Computed values

Formula & Symmetry & Case & Method & Remark & Result \\
\hline
Co(CH$_2$CHCH$_2$)(CO)$_3$(ads) → Co(CH$_2$CHCH$_2$)(CO)$_2$(ads) + CO(ads) on CoSi$_2$(111) (Si termination, I precoverage 6.1 nm⁻²) & - & 1.49 nm² cell & rev-vdW-DF2 & this method missed its lab check on clean surfaces' barriers; the barrier may be far too high, as the path may not begin at the reactant's lowest pose; the layer rearranges into a higher form than its reference, and a lower one may exist; the search may have missed a lower arrangement of the layer; no saddle was found on the path; it binds differently on the clean surface & adsorbate-induced change in the proposed pathway's maximum energy with respect to the clean surface (gas reference) 0.72 eV \\
rutile titanium dioxide & P4$_2$/mnm, No. 136 & H$_{i}$-Mg$_{Ti}$ complex, charge 0, spin 1/2, about C1 symmetry, nucleus: O with 1 Mg at 2.09 Å and 2 Ti at 2.09 Å, with the most spin & r²SCAN on HSE06 geometries & this charge is never the stable one & oxygen-17 quadrupole coupling constant (QCC) -13.5 MHz; atomic spin population (Voronoi partitioning) 0.819 electrons \\
amorphous multicomponent oxide with In, Ga and Zn cations in a mole ratio of 3:2:1 & - & Ga atom (bonded to 4 O; 3.90 Å from the defect) at interstitial H (charge -1; as a hydroxyl; nearest metals Ga at 2.6 Å, Ga at 2.6 Å, In at 2.6 Å, Ga at 2.6 Å and In at 2.7 Å) & r2SCAN meta-GGA & such values missed their lab check; a learned potential made the glass; it may ionize in a larger cell; metals trap two of the electrons, and in HSE06 such forms are almost never as stable as charge +1 & ⁷¹Ga quadrupolar coupling constant C_Q -17.4 MHz; asymmetry η$_Q$ of the quadrupole coupling tensor 0.18 \\
Ge–Sn oxidation by H$_2$O$_2$(aq) in GeSn modeled as the GeH$_2$(OH)-SnH$_3$ cluster & - & 3 further explicit waters, etchant at 1 mol/L, multistep oxidation & r²SCAN-D4/SMD//B3LYP-D4 & this method missed its lab check; the change with temperature is unreliable & log10 of the Eyring rate constant per bond (s⁻¹) at 80 °C and 1 M etchant -2.3 \\
zinc blende Si$_{0.5}$Ge$_{0.5}$ & F$\bar{4}$3m, No. 216 & Nb$_{Si}$, an ordered alloy, in its lowest form at each charge & r2SCAN meta-GGA & not checked against measurements & lowest principal value of the force dipole tensor at defect charge q = +1, Fermi level at the top of the valence band (positive when it dilates the crystal) -9.1 eV; median eigenvalue of P$_{ij}$ for q = +1 and E$_F$ = E$_v$ (positive = lattice expansion) 6.5 eV; largest eigenvalue of the defect force-dipole tensor at charge +1, with the Fermi level at the valence band edge (positive when the defect expands the lattice) 6.5 eV \\
amorphous In-Ga-Zn oxide (In:Ga:Zn = 2:3:1) & - & O atom (bonded to 2 Ga and 1 Zn at 1.81 to 2.11 Å), defect-free, quenched sample 3 & r²SCAN with semicore states & such values missed their lab check; a learned potential made the glass & electric quadrupole coupling constant C_Q of the O-17 nucleus -4.26 MHz \\
AlSb (aluminum antimonide) & F$\bar{4}$3m, No. 216 & Ge$_{Al}$, charge -1, Ge relaxed off the site, like an interstitial beside a vacancy, no free-carrier scattering, 1e20 defects/cm³ & PBEsol (partly with r²SCAN force constants) + T-matrix and Boltzmann transport & the same calculation in r2SCAN missed its lab check on dopants that give free carriers; the defect's scattering is probably a little low; from a small supercell, whose images affect the defect strongly & κ$_{lat}$ at room temperature with the defect modeled as a pure force-constant perturbation 15.3 W/m-K \\
free-standing (111) slab of polar orthorhombic (Pca21) Hf$_{0.5}$Zr$_{0.5}$O$_2$ with 6 cation layers & - & polar axis c, Hf and Zr in alternate planes, with 1 × (OH⁻ added on the positive face and H⁺ added on the negative face), doped with 1 Ge for Hf per 45 Å² cell, dopants in the outermost cation layer at the polarization's positive face & r²SCAN+rVV10 & not checked against measurements; sensitive to the arrangement of H; the k-mesh can miss a band edge & ionization potential (IP) on the positive-polarization side 7.77 eV; ionization energy of the negative polar surface 5.99 eV; χ (P⁺ surface) 3.66 eV; χ (P⁻ surface) 1.89 eV; theoretical energy band gap (counting any surface states) 4.10 eV \\
amorphous multicomponent oxide with In, Ga and Zn cations in a mole ratio of 4:1:1 & - & O atom (of a hydroxyl; neighbours Ga at 1.91 Å (which has 4 O), In at 2.28 Å (5 O), In at 2.61 Å (6 O); H at 0.970 Å; 0.97 Å from the defect) at interstitial H (charge -1; as a hydroxyl; nearest metals Ga at 2.4 Å, In at 2.7 Å, In at 2.7 Å, In at 2.9 Å and In at 3.1 Å) & r²SCAN ΔSCF & a learned potential made the glass; metals trap two of the electrons, and in HSE06 such forms are almost never as stable as charge +1; includes a lasting rearrangement of the glass; without the cell's charged background, about 0.2 eV higher per unit of positive charge & O 1s core-level binding energy shift relative to the O average in the defect-free film 2.72 eV \\
HfO$_2$/Ge(001) interface & - & Ge atom (bonded to 3 Ge at 2.51 to 2.61 Å; 0.0 Å from the defect's centre; 0.2 Å into the Ge from the interface) at a Ge dangling bond (backed by three Ge) (charge -1; 0.2 Å into the Ge from the interface) in a stack & HSE06 hybrid DFT & one small model of the interface & ground-state IAO charge of Ge -0.16 e \\
aqueous Si–Si hydrolysis of the silicon model cluster SiF$_3$–SiH$_2$SiH$_3$ & - & 3 further explicit waters, in pure water, associative path & ωB97M-V/SMD//B3LYP-D4 & this method missed its lab check & in vacuo electronic energy contribution to the free energy of activation at 25 °C 118.7 kJ mol⁻¹; solvation part of ΔG$_{act}$ (continuum model, T = 25 °C) -74.3 kJ mol⁻¹; ΔZPE term of the free-energy barrier ΔG‡ at 25 °C -0.5 kJ mol⁻¹; thermal enthalpy part of the Gibbs energy barrier at 25 °C -0.7 kJ mol⁻¹; −TΔS contribution to ΔG‡ at 25 °C 43.0 kJ mol⁻¹ \\
aqueous [Au(C2H4NO2)(OH)(H2O)]⁺ & - & square planar, singlet, ligand bound by 1 amine N and 1 carboxyl O; ligand, in any protonation state: glycinate & ωB97M-V/SMD//B3LYP-D4 with 12 explicit outer waters & - & intrinsic atomic orbital charge summed over the explicit outer waters 0.27 e \\
Ir(111) with 0.25 ML of O in fcc hollows, (2×2) & - & band of the bend of CH bonded to two C and Ru (mixed with the C-C stretch of CH bonded to two C and Ru; C-C stretch of CH2 bonded to two C; the highest in wavenumber of 6 such; one mode per cell) at the reacting site after the step Ru(EtCp)2 → C14H17Ru* + H* (Ru(EtCp)2 dissociates at a C-H bond of an ethyl's CH3), 1.0 nm² cell & DFT (PBEsol) & not checked against measurements; the product may have lower forms & absolute IR intensity A per cell (E-field perpendicular to the surface) 0.6 km/mol \\
amorphous multicomponent oxide with In, Ga and Zn cations in a mole ratio of 2:1:3 & - & Zn atom (bonded to 4 O; 3.73 Å from the defect) at an O vacancy (charge +2; the missing O was bonded to 2 In and 2 Zn; nearest metals Zn at 2.1 Å, In at 2.3 Å, In at 2.3 Å, Zn at 2.4 Å and Zn at 3.5 Å) & LAK on r²SCAN geometries & such values missed their lab check; a learned potential made the glass & QCC C_Q for Zn-67 -18.3 MHz \\
ordered Hf$_{0.5}$Zr$_{0.5}$O$_2$ & Pc, No. 7 & La$_{Hf}$, net spin 2 μB at charge +1 and 1 μB at charge 0 & DD-r²SCAN & the same atoms are lower as another defect; such values missed their lab check & effective vibrational quantum ħΩ at charge +1 along the generalized coordinate Q between charge states +1 and 0 27 meV; Franck–Condon shift d$_{FC}$ in charge state 0, from the geometry of charge state +1 1.41 eV; Huang–Rhys factor S for relaxation in charge state 0 from the geometry of charge state +1 42; effective vibrational quantum ħΩ at charge 0 along the generalized coordinate Q between charge states +1 and 0 29 meV; PL FWHM (0 K, electron capture, initial charge +1) 0.57 eV \\
the aqueous cleavage of the Zr-O bond of Zr(OSiH3)2(OH)-OSiH3 (a cluster model of a silicate of Zr) by HF2⁻ & - & 3 further explicit waters, etchant at 1 mol/L, a path on which the metal first binds the new group & PBE0-D3(BJ)/SMD//B3LYP-D4 & this method missed its lab check; includes the metal's uptake of water; the metal may hold too few waters; forms with a further bridge, which can be much lower, were left out & Gibbs free energy of the reactant complex relative to the separated reactants at 25 °C -23.3 kJ mol⁻¹; Gibbs free energy of the first transition state (Zr-F bond formation and Zr-O bond cleavage) relative to the separated reactants at 25 °C 32.7 kJ mol⁻¹; ΔG of the first intermediate (bond unbroken, new non-aqua ligand on the metal) vs. separated reactants at 25 °C -58.0 kJ mol⁻¹; relative free energy of the second TS (reference: separated reactants), Zr–F bond forming as the Zr–O bond breaks, 25 °C -8.8 kJ mol⁻¹; free energy of intermediate 2, with the bond unbroken and a new non-aqua ligand on the metal centre, relative to the isolated reactants at 25 °C -81.7 kJ mol⁻¹; Gibbs free energy of TS3 (H transfer) relative to the separated reactants at 25 °C -49.9 kJ mol⁻¹ \\
rutile tin dioxide & P4$_2$/mnm, No. 136 & Y$_{Sn}$, charge +1, spin 1, about C2v symmetry, nucleus: O with 2 Sn at 2.04 Å and 1 Y at 2.18 Å, 3.01 Å from the atom with the most spin, mean of 2 alike & HSE06 hybrid DFT & - & isotropic ¹⁷O HFCC -2.53 MHz; anisotropic part b of the ¹⁷O hyperfine interaction (A∥ = a$_{iso}$ + 2b) -1.91 MHz; atomic spin population (Voronoi partitioning) 0.029 electrons; N$_s$↑ − N$_s$↓ in the atom's PAW sphere 0.001 electrons; integrated p spin density inside the atomic PAW sphere 0.027 electrons \\
Si dangling bond back-bonded to one Ge, one O and one Si near the interface of HfO$_2$/SiO$_2$ on Si$_{0.5}$Ge$_{0.5}$(001) pseudomorphically strained to Si & - & 0.4 Å into the Si0.5Ge0.5 from interface 4, the lower (001) face of Si0.5Ge0.5 against SiO2, total charge 0, reaction: Si-H + H2O → Si-OH + H2 & HISS & one path at one site in one model; the molecule starts bonded to another atom; not checked against measurements & E$_a$,fwd 2.59 eV \\
AlH2(iPr-amd) adsorbed on Al/Cu-terminated θ-CuAl2(101) & - & iPr-amd: N,N'-diisopropylacetamidinate & r²SCAN+rVV10//rev-vdW-DF2 & the same calculation in rev-vdW-DF2 missed its lab check & surface binding energy of the adsorbate, E$_b$ (negative if bound) -1.80 eV; energy of formation from Al(s), CH$_4$(g), NH$_3$(g) and H$_2$(g) 5.37 eV \\
rhombohedral LAO & R$\bar{3}$c, No. 167 & Sr$_{La}$-Si$_{Al}$ complex, charge 0, atom: Sr with 12 O at 2.58 to 2.86 Å and 2 Al at 3.26 Å, part of the defect & PBEsol ΔSCF on r²SCAN geometries & such values missed their lab check, which had only other elements & Sr 3d core-level binding energy shift relative to substitutional Sr on the La site in charge state -1 0.09 eV \\
SiO$_2$ (amorphous, surface OH: 4.1 nm⁻²) & - & band of the Si-O stretch of OH bonded to Si (mixed with the antisymmetric Si-O stretch of O bonded to two Si; the lower in wavenumber of 2 such; one mode per cell) at the reacting site after the step O-H* + O-Si(nPr)Cl2* → (O)2Si(nPr)Cl* + HCl (earlier: Si(nPr)Cl3 binds at O-H and loses Cl as HCl), 1.5 nm² cell & rev-vdW-DF2 & one small patch, and a learned potential made the glass; the product may have lower forms & mean length of the bonds involved in the stretch 1.625 Å \\
α-Ga$_2$O$_3$ (R-3c) with Ta at 6.25% of the Ga positions and a dopant density of 2.6 × 10²¹ /cm³ & - & periodic array of neutral dopants, at the undoped r2SCAN lattice, no spin-orbit coupling & HSE06 on r²SCAN geometries & not checked against measurements; dopant states pin the Fermi level, so the carrier count is an estimate & change in VBM energy due to doping, with the host atom cores as reference -0.084 eV; spectral weight retained by the valence band edge 95 %; tantalum character of the valence band edge 0.2 %; VB edge exchange splitting (minority spin minus majority spin) 0.018 eV; host-core-aligned shift of the conduction band minimum (CBM) with doping 0.152 eV; conduction-band-edge spectral weight after doping 96 % \\
bare GaAs(110) & - & O atom (bonded to C and Si; one of 2 alike) of intact adsorbed Si(OEt)4, coverage 0.74 per nm² & r²SCAN on r²SCAN+rVV10 geometries & - & ground-state Bader charge of O -1.41 e; Bader atomic charge q(O) in the core-hole final state, hole charge counted -0.80 e; gain in QTAIM electron population of the adsorbate due to the core hole (exaggerates the charge transfer) 0.14 \\
HfSiO$_4$ (hafnium silicate) & I4$_1$/amd, No. 141 & P$_{Si}$-La$_{Hf}$ complex, charge -1, spin 1/2, about C1 symmetry, nucleus: O with 1 Si at 1.63 Å and 2 Hf at 2.11 to 2.26 Å, 3.21 Å from the atom with the most spin & HSE06 hybrid DFT & this charge is never the stable one & smallest-magnitude principal value of the ¹⁷O hyperfine tensor -10.6 MHz; intermediate-magnitude principal value of the ¹⁷O hyperfine tensor -10.8 MHz; ¹⁷O principal hyperfine coupling constant (largest in magnitude) -17.0 MHz; core-polarisation term of the isotropic ¹⁷O HFCC 1.27 MHz \\
amorphous In-Zn oxide (In:Zn = 5:1) & - & O atom (neighbours Zn at 1.98 Å (which has 4 O), In at 2.13 Å (4 O), In at 2.14 Å (6 O), In at 2.23 Å (6 O)), defect-free, quenched sample 4, 1 eV broadening, energy scale calibrated to ZnO's measured peak & r²SCAN with a full core hole & such values missed their lab check; a learned potential made the glass & O K-edge XANES onset energy at σ = 0.25 Mb 532.10 eV; centre of gravity of the oxygen K-edge X-ray absorption spectrum over 528–548 eV 538.00 eV; photon energy at the only peak of the oxygen K-edge X-ray absorption spectrum 534.5 eV \\
Pt(CH3)2Cp adsorbed on Pt(111) & - & - & rev-vdW-DF2 & this method missed its lab check; an adsorbate's ring lies on the surface, and has nearly left its metal & formation energy referenced to solid Pt and gas-phase CH$_4$ and H$_2$ 5.67 eV \\
hydroxylated monoclinic HfO$_2$($\bar{1}$11) surface (2.3 terminal OH/nm², 2.3 bridging OH/nm²) & - & surface Hf atom (bonded to 7 O; 1.6 Å below the adsorbate-free surface's top heavy atom) beside intact adsorbed GeCl4, coverage 0.76 per nm² & r²SCAN ΔSCF on r²SCAN+rVV10 geometries & its lab check passed, but had no case like this; at best metastable, as a reacted form is lower; less sure for a transition metal in a compound & Hf 4f7/2 relative binding energy (substrate line set to zero) 0.24 eV; initial-state component of the Hf 4f7/2 binding energy shift with respect to the substrate line 0.11 eV; ΔBE_final(Hf 4f7/2) vs. substrate peak 0.13 eV \\
orthorhombic-phase Hf$_{0.5}$Zr$_{0.5}$O$_2$ with TiN(111) top and bottom electrodes and 5.6 O atoms added per nm² & - & O atom (bonded to 3 Ti at 2.18 to 2.19 Å and 2 Zr at 2.27 to 2.36 Å; 2.9 Å from the defect's centre; 1.3 Å outside the electrode's outer plane that the polarization points away from) at H on O's site (1.2 Å outside the electrode's outer plane that the polarization points away from) in a stack & r²SCAN ΔSCF & atoms' shifts narrowly missed their lab check; one small model of the interface; the oxide has a head-to-head domain wall; the oxide's binding energies are probably too high & O 1s BE (vs. E$_F$, calibrated to one measured line) 531.43 eV \\
Ta (tantalum) & P4$_2$/mnm, No. 136 & Ni$_{i}$ & r2SCAN meta-GGA & - & Bader charge on Ni -1.41 e; Ni magnetic moment 0 μB; Ω$_{rel}$ 12.7 Å3; minimum Ni-Ta distance 2.24 Å \\
bare Co(0001) substrate & - & ordered monolayer of the sulfonic acid C6H6O3S (R-SO3H → RSO3* + ½ H2, R = phenyl), 4.76 molecules per nm², 2 per cell & optB88-vdW on rev-vdW-DF2 geometries & not checked against measurements; uncertain by about 0.2 μB & spin moment change Δm$_s$ of the FM slab on coating -0.2 μB per molecule \\
amorphous InGaZnO4 (cooled at 3 K/ps) & - & O atom (bonded to 1 In and 3 Zn; 3.99 Å from the defect) at an O vacancy holding one H (charge -1; as H on metal; the missing O was bonded to 2 In and 2 Zn; nearest metals In at 1.7 Å, Zn at 1.9 Å, In at 2.1 Å, Zn at 2.4 Å and Ga at 3.4 Å) & r2SCAN meta-GGA & not checked against measurements; a learned potential made the glass; it may ionize in a larger cell; metals trap two of the electrons, and in HSE06 such forms are almost never as stable as charge +1; without the cell's charged background, about 0.2 eV higher per unit of positive charge; with the core hole its sign may differ & initial-state O 1s core-level binding energy shift relative to the O average in the defect-free film -0.19 eV; O 1s binding energy shift without final-state effects, relative to the same atom in the absence of the defect -0.18 eV \\
wurtzite gallium nitride & P6$_3$mc, No. 186 & Va$_{N}$-As$_{N}$ complex, net spin 0 μB at charge +1 and 1 μB at charge 0, in a metastable form at charge +1 & HISS & this method missed its lab check & (0/+) charge transition level above the VBM 3.11 eV; donor ionization energy (0/+) 0.95 eV \\